Simulation summary

BiGe₂Sb₃Te₈ (No. 8), neutral Sb self-interstitial, simulation box of 42 atoms by DFT-HSE06 -> calculated energy gap between occupied and unoccupied states 0.000 eV
V4Au2CN (P-3m1), (10-10) surface, 10.1 Å film by DFT-HSE06 (remark: doubtful: it includes the strain energy of another functional's geometry) -> surface energy 2.5 J/m2
K₂O₄OsRb (No. 119), (1 0 0) slab, film thickness 9.5 Å by DFT-PBEsol -> E_vac − E_F 3.4 eV
Ca₃MgSr (No. 221), Y-on-Sr substitution, 1-in-6 replacement by vdW-DF -> ΔE_sub 0.4 eV
O₈Pd₃Sb (No. 166) by DFT-PBEsol -> near-Fermi-level density of states (DOS, window half-width ≈ 0.4 eV) 0.512 states/eV per atom
MgSn5 (P-62m), (10-10) surface, 14.8 Å film by DFT-r2SCAN (remark: doubtful) -> E_vac − E_F 4.2 eV
C₄Ta₃Ti (No. 139) by DFT (LDA) -> near-Fermi-level density of states (DOS, window half-width ≈ 0.2 eV) 0.316 states/eV per atom
La3Au2Si4 (C2/m) by DFT-r2SCAN -> a-axis length 11.43 Å, b 4.266 Å, lattice parameter c 8.525 Å, density ρ 7.462 g/cm^3, average nearest-neighbour interatomic distance 2.703 Å, angle between the a and c axes of the conventional cell 98.90 deg
N₆Sc₃TaTi₂ (No. 12), neutral Ti monovacancy, simulation box of 36 atoms by HSEsol -> near-Fermi-level density of states (DOS, window half-width ≈ 0.4 eV) 0.205 states/eV per atom
MgSbZr (No. 129) by r2SCAN+rVV10 -> near-Fermi-level density of states (DOS, window half-width ≈ 0.2 eV) 0.276 states/eV per atom
BaInO₆Te (No. 149) by MACE-MPA-0 (machine-learned potential) -> lowest Γ-point phonon frequency excluding acoustic modes (imaginary reported as negative) 58.68 cm^-1
GeNiZr (No. 186), (101̄0) slab, film thickness 7.1 Å by DFT-HSE06 -> E_vac − E_F 4.6 eV
Ca₂Pd₃Si (No. 166) by DFT-HSE06 -> formation energy per atom -0.9 eV/atom
In₆SSe₃Te₂ (No. 156), Sn-on-In substitution (site 6 of 6), 1-in-18 replacement by HSE06+D3(BJ) -> calculated energy gap between occupied and unoccupied states 0.000 eV
Nb₆Ru₇Ta (No. 2), Hf-on-Nb substitution (8-fold site), 1-in-12 replacement by DFT-r2SCAN -> ΔE_sub -0.9 eV
Fe5Al6 (Immm), (001) surface, 11.8 Å film by DFT-PBEsol -> near-Fermi-level density of states (DOS, window half-width ≈ 0.2 eV) 0.801 states/eV per atom, spin polarization near E_F -40.75 %, largest local spin magnetic moment μ_spin 1.987 Bohr magnetons
InAl7P4As4 (Pm), neutral As interstitial, 32-atom cell by BLYP -> calculated energy gap between occupied and unoccupied states 0.000 eV
MgO₆W₂ (No. 31), Li-on-Mg substitution, 1-in-4 replacement by WC (remark: doubtful: it includes the strain energy of another functional's geometry) -> ΔE_sub -0.2 eV
B₂CaPt₆ (No. 162) by DFT-r2SCAN -> a-axis length 5.561 Å, lattice parameter c 5.486 Å
Al₂LaSc₂ (No. 127), (1 0 0) slab, film thickness 4.3 Å by GAM -> calculated VBM–CBM gap 0.0 eV
TaSi₂ (tantalum disilicide) (No. 153), vanadium-on-Si substitution, 1-in-18 replacement by rev-vdW-DF2 -> near-Fermi-level density of states (DOS, window half-width ≈ 0.4 eV) 0.350 states/eV per atom
IrMgO₄ (No. 14), neutral Mg-on-Ir antisite defect, vs. pure elements, 24 atoms/cell by DFT-PBEsol -> defect formation energy 0.2 eV
ScGeNbO6 (P42nm) by DFT-PBEsol -> arithmetic mean of the Voigt and Reuss shear moduli 100.9 GPa, Young's modulus (Voigt–Reuss–Hill average) 260.6 GPa, C11 267.4 GPa, C12 172.3 GPa
Au₂Cu₃ (No. 71) by DFT-PBEsol -> cell volume per atom 14 Å³ per atom